{"formula": "quartz (silica)", "sg": "P3221, trigonal", "case": "C incorporated on the Si sublattice, charge +1, spin 1/2, about C1 symmetry, nucleus: Si with 4 O at 1.61 to 1.62 Å, 3.49 Å from the atom with the most spin", "xc": "HSE06 hybrid DFT", "remark": "the isotropic part lacks core polarization", "isotropic part of the ²⁹Si hyperfine tensor [MHz]": 1.76, "axial spin-dipolar term b of the ²⁹Si A-tensor (A∥ = a_iso + 2b) [MHz]": -0.46}
{"formula": "low-density amorphous structure of InGaZnO4 at 5.53 grams per cubic centimetre", "case": "Ga atom (bonded to 5 O; 3.52 Å from the defect) at an O vacancy holding two H (charge 0; as two H on metals; the missing O was bonded to 1 Ga and 2 Zn; nearest metals Zn at 1.7 Å, Ga at 2.2 Å, Zn at 2.6 Å, Zn at 3.3 Å and Ga at 3.7 Å)", "xc": "r2SCAN meta-GGA", "remark": "such values missed their lab check; a learned potential made the glass; includes a lasting rearrangement of the glass", "⁷¹Ga quadrupole coupling C_Q (eQV_zz/h) [MHz]": 15.9, "electric field gradient asymmetry parameter": 0.77}
{"formula": "beta-silicon nitride", "sg": "P63/m, hexagonal", "case": "As incorporated on the N sublattice, N site, CN = 3 (Si), d_avg = 1.74 Å, M = 0 μB (q = 0), 1 μB (q = -1)", "xc": "HISS", "remark": "one charge is never the lowest (negative U); such values missed their lab check", "E_opt (vertical), electron photoionization to the conduction band from charge -1 [eV]": 2.79, "classical (Franck-Condon) emission energy for radiative hole capture at charge -1 [eV]": 3.84}
{"formula": "the gas-phase reaction Si(CH3)3(OH) → Si(CH3)2(OH) + CH3", "xc": "optB88-vdW//PBE0-D3(BJ)", "remark": "not checked against measurements", "enthalpy change for the reaction at 298 K [kJ mol⁻¹]": 366.7}
{"formula": "H2S adsorbed on chlorinated monoclinic HfO2(-111), with 2.3 terminal Cl and 6.9 bridging Cl per nm²", "case": "coverage 0.76 per nm², intact", "xc": "RPBE-D3//r2SCAN+rVV10", "remark": "not checked against measurements", "adsorbate binding energy E_b (more negative = stronger binding) [eV]": -0.24}
{"formula": "one Re atom on defect-free freestanding single-layer 1H-WS2", "case": "at the site with the largest binding energy", "xc": "r2SCAN+rVV10", "remark": "a lower state that displaces an atom of the sheet isn't counted", "atom–sheet distance, measured from the sheet's mid-plane [Å]": 1.48, "electrons lost by Re according to Bader charge analysis [e]": 0.49, "μ_Re (Hirshfeld) [μ_B]": 0.32, "total magnetic moment [μ_B]": 1, "shortest Re-S distance [Å]": 2.27, "shortest Re-W distance [Å]": 2.28}
{"formula": "single Pt atom adsorbed on Ru(0001) with a monolayer of H in the fcc hollow sites", "xc": "transition-state theory on r2SCAN+rVV10", "remark": "this method missed its lab check on barriers; a lower route may have been missed; a lower site may have been missed; the adatom is metastable, as it's lower once it enters or rearranges the surface; the prefactor is assumed, and may be tenfold off; only a scale, as the barrier is under 3 kT", "site-to-site jump frequency per path along the easiest direction at 25 °C [s⁻¹]": 5.1e+12, "site-to-site jump frequency per path along the easiest direction at 100 °C [s⁻¹]": 6.7e+12, "site-to-site jump frequency per path along the easiest direction at 250 °C [s⁻¹]": 9.8e+12, "site-to-site jump frequency per path along the easiest direction at 400 °C [s⁻¹]": 1.3e+13}
{"formula": "gas-phase ligand exchange Rh(C2H4)2(acac) + AlH3 → RhH(C2H4)2 + AlH2(acac)", "case": "acac: acetylacetonate", "xc": "ωB97M-V//ωB97X-D3(BJ)", "Eckart transmission coefficient for the highest-energy transition state at 100 °C": 1, "Eckart transmission coefficient for the highest-energy transition state at 200 °C": 1, "Eckart transmission coefficient for the highest-energy transition state at 300 °C": 1, "Eckart transmission coefficient for the highest-energy transition state at 400 °C": 1}
{"formula": "Mn-substituted Ir(100) (one host atom replaced in the top layer)", "xc": "rev-vdW-DF2", "remark": "the real surface reconstructs, unlike this one", "Δz of Mn from the topmost clean-surface atoms (positive outward) [Å]": 0.10, "off-site displacement of Mn [Å]": 0.10, "distance from the manganese atom to its nearest iridium neighbor [Å]": 2.69, "atoms-in-molecules (AIM) charge of manganese [e]": 0.76, "change in the slab's magnetic moment [μB]": 3.0, "maximum relaxation distance of any host atom [Å]": 0.03}
{"formula": "CH3CH(CH2)NC/Ni(111)", "xc": "rev-vdW-DF2", "minimum adsorbate–surface C–Ni distance [Å]": 1.88, "longest C–N bond in the adsorbed species [Å]": 1.46, "maximum C–C bond distance in the adsorbate [Å]": 1.54}
{"formula": "Si(100)(2×1) saturated with one NH2/H pair per dimer (all NH2 on one side of the row)", "case": "reaction Si-H* + SiMe3(NMe2) → Si-NMe2* + SiHMe3 (SiMe3(NMe2) = (dimethylamino)trimethylsilane), 1.18 nm² supercell, gas pressure 10 Pa", "xc": "transition-state theory on rev-vdW-DF2//r2SCAN+rVV10", "remark": "this method missed its lab check on sticking probabilities; a higher saddle may lie on the way; an unconfirmed saddle; from a constrained structure, not a true saddle; with estimated vibrations", "base-10 logarithm of the unimolecular rate constant from the adsorbed state in s⁻¹ at 250 °C": -4.6}
{"formula": "amorphous SiOₓ with x = 1.5 (modelled as Si44O66)", "case": "reaction Si-Si + NH3 → Si-NH2 + H-Si of one molecule with one Si-Si bond, at one 2.34 Å bond picked as typical, with the attacked Si bonded to 2 O and 2 Si, and the leaving Si to 4 Si at angles of 96°, 97° and 104° to the bond, with the molecule beside it, before it reacts", "xc": "r2SCAN+rVV10", "remark": "the glass is a bond-switching model; other bonds change too", "separation between the attacked Si and the departing Si [Å]": 2.34, "Si···N separation of the attacked centre and the guest molecule's N [Å]": 5.14, "N(molecule)–H(transferred) distance [Å]": 1.02, "internuclear distance r from the migrating H to the leaving-group Si [Å]": 4.55}
{"formula": "the reaction MoOCl2* → MoCl2* + O* on Mo(110)", "xc": "rev-vdW-DF2", "remark": "this method missed its lab check; the saddle has no imaginary mode on a rigid slab", "activation energy from the adsorbed reactant [eV]": 0.19}
{"formula": "gaseous CI", "case": "name: iodomethylidyne radical", "xc": "CCSD(T)//ωB97X-D3(BJ)", "remark": "not checked against measurements", "VIE [eV]": 8.43, "vertical electron affinity [eV]": 1.42, "adiabatic electron affinity EA_ad [eV]": 1.70, "vertical photodetachment energy of the anion [eV]": 1.91}
{"formula": "amorphous mixed oxide of indium, gallium and zinc in the atomic proportions 4:2:3", "case": "In atom (with a share of the trapped electrons; neighbours O at 2.12, 2.16, 2.18 and 2.20 Å; nearest metal In at 3.09 Å; 2.07 Å from the defect) at an O vacancy (charge 0; the missing O was bonded to 3 In and 1 Zn; nearest metals In at 1.7 Å, In at 2.1 Å, Zn at 2.4 Å, In at 2.7 Å and Zn at 3.1 Å)", "xc": "LAK on r2SCAN geometries", "remark": "such values missed their lab check, which had only other elements; a learned potential made the glass; it may ionize in a larger cell", "¹¹⁵In C_Q [MHz]": 259, "electric field gradient asymmetry parameter": 0.55}
{"formula": "Si2H6* dissociation into SiH3SiH2* + H* on the Rh(111) surface at an acac coverage of 1.9 nm⁻²", "case": "1.57 nm² cell, acac: acetylacetonate", "xc": "optB88-vdW//rev-vdW-DF2", "remark": "the same calculation in rev-vdW-DF2 missed its lab check on clean surfaces' barriers; an adsorbed state may be short-lived; only a state on top of the layer, and a chemisorbed one may have been missed; it may split as it lands; the saddle is mainly another motion than the bond's breaking", "activation energy from the adsorbed reactant [eV]": 0.43}
{"formula": "4H-silicon carbide", "case": "P incorporated on the C sublattice adjacent to an interstitial H atom, 4H polytype, charge +1, spin 1/2, on the hexagonal site of C, about Cs symmetry, nucleus: Si with 4 C at 1.87 to 1.89 Å, 4.08 Å from the atom with the most spin, mean of 2 alike", "xc": "r2SCAN on HSE06 geometries", "remark": "this charge is never the stable one; the isotropic part lacks core polarization", "isotropic part of the ²⁹Si hyperfine tensor [MHz]": -17.5, "axial spin-dipolar term b of the ²⁹Si A-tensor (A∥ = a_iso + 2b) [MHz]": -1.72}
{"formula": "As-substituted Si3Ge (P-4m2, 2.08% of Si atoms replaced, dopant density 7.5×10²⁰ cm⁻³)", "case": "ordered alloy, periodic array of neutral dopants, site beside 2 Si and 2 Ge, at the undoped r2SCAN lattice, site symmetry mm2, no spin-orbit coupling", "xc": "r2SCAN meta-GGA", "remark": "not checked against measurements; another form is close in energy, and other methods may prefer it", "rigid-band Fermi level above the CBM of the pristine host at the same electron density [eV]": 0.403, "DOS at the Fermi level in the rigid-band approximation (undoped host, same electron density) [per eV per cm³]": 4.2e+21}
{"formula": "H-terminated Si0.5Ge0.5(100)-(2×1) surface with one H per dimer atom", "case": "etch step (*Ge)2(*SiH)GeH + H2O2(g) → (*Ge)(*SiH)GeH(OH) + *Ge(OH) (H2O2 breaking the Ge-Ge back bond), 1.22 nm² slab cell", "xc": "RPBE//r2SCAN+rVV10", "remark": "r2SCAN+rVV10 missed its lab check on barriers; a higher saddle may lie on the way; a lower path may exist; a structure isn't fully relaxed; one random arrangement of the alloy; other bonds change too; the etchant has already bound at the start; the saddle may be that of another motion", "activation energy from an intermediate [eV]": 3.15, "relative energy of the transition state, with the separated reactants as zero [eV]": 0.83}
{"formula": "SiO2 on (001) silicon (model 4)", "case": "Si dangling bond (backed by three Si, a centre of the Pb family) near the interface, 1.3 Å deep in Si, measured from interface 1", "xc": "TASK", "remark": "one site in one model; the same calculation in HSE06 failed its lab check", "ε(0/-1) − E_VBM, Si [eV]": 0.80}
{"formula": "pristine monoclinic ZrO2(-111)", "case": "C atom (bonded to 3 H and C) of intact adsorbed acetic acid, surface concentration Γ = 0.75 nm⁻²", "xc": "PBEsol ΔSCF on r2SCAN+rVV10 geometries", "remark": "not checked against measurements; at best metastable, as a reacted form is lower", "C 1s binding energy minus that of C bonded to 3 H and C in gaseous AcOH [eV]": -1.34}
{"formula": "gaseous Co(acac)3", "case": "10 Pa in 100 Pa of N2, acac: acetylacetonate", "xc": "unimolecular rate theory on ωB97M(2)//PBE0-D3(BJ)", "remark": "the same calculation in ωB97M-V missed its lab check on main-group rates; the fastest channel needs a change of spin, so may be far slower", "upper-limit log10 k_tot (k_tot in s⁻¹), single-step unimolecular dissociation, all channels, 100 °C": -12.5, "upper-limit log10 k_tot (k_tot in s⁻¹), single-step unimolecular dissociation, all channels, 200 °C": -4.9, "upper-limit log10 k_tot (k_tot in s⁻¹), single-step unimolecular dissociation, all channels, 300 °C": 0.1, "upper-limit log10 k_tot (k_tot in s⁻¹), single-step unimolecular dissociation, all channels, 400 °C": 3.5, "temperature where the upper bound to the summed rate of one-step unimolecular decomposition pathways equals 0.01 s⁻¹ [°C]": 255}
{"formula": "gaseous RhOCl(CO)", "xc": "ωB97X-D3(BJ)", "net dipole moment [D]": 1.87}
{"formula": "dissociation of SiHFI2 into SiHI2 and F in the gas phase", "xc": "CCSD(T)//ωB97X-D3(BJ)", "remark": "not checked against measurements", "bond dissociation energy at 0 K [eV]": 6.33}
{"formula": "cleavage of the Si–Br bond in Si(SiH3)3–Br (a cluster model of halogen-etched silicon) by H3PO4 in aqueous solution", "case": "3 added explicit waters, c(etchant) = 1 mol/L, along the associative path", "xc": "r2SCAN-D4/SMD//B3LYP-D4", "remark": "this method missed its lab check", "G_rel of the reactant complex (RC) at 25 °C, with the infinitely separated reactants set to zero [kJ mol⁻¹]": 30.6, "first transition-state free energy referenced to the reactants at infinite separation (silicon–oxygen bond formation, 25 °C) [kJ mol⁻¹]": 33.2, "Gibbs free energy change for forming the intermediate adduct from the separated reactants at 25 °C [kJ mol⁻¹]": 23.3, "G_rel of the product complex (25 °C, reference: infinitely separated reactants) [kJ mol⁻¹]": -14.0}
{"formula": "solid phase of Mo(C6H6)(CO)3", "case": "molecular crystal, SG P21/m, 2 f.u./primitive cell", "xc": "rev-vdW-DF2", "remark": "this method missed its lab check on differences between like compounds; this functional's sublimation energies depend on the pseudopotentials", "E_sub (no ZPE or thermal corrections) [kJ mol⁻¹]": 108.4, "molar enthalpy of sublimation at T = 298 K [kJ mol⁻¹]": 101.4, "energy required to separate the crystal into isolated molecules frozen at their crystal geometry [kJ mol⁻¹]": 112.2, "energy change on relaxing an isolated molecule from its crystal geometry [kJ mol⁻¹]": -3.8}
{"formula": "Li7Sn2", "sg": "Cmmm", "case": "r2SCAN structure, axes c < a < b", "xc": "r2SCAN meta-GGA", "specific Sharvin conductance, (111) plane [×10¹⁵ S/m²]": 0.195}